DFT results

HfO2 (P3121); GW (G₀W₀@PBE); theoretical minimum direct energy gap: 6.364 eV [experiment: HfO2 (phase not stated): smallest direct gap 5.9 eV]
InGaBi2 (#12); PET-MAD-S 1.6 (machine-learned potential); lowest ω_opt(Γ) (< 0 if imaginary): 25.27 cm-1